Computed values

DFT (PBEsol) run on AsBiRb₆S₈ (P4̄3m) (remark: doubtful) finished: static dielectric constant = 8.9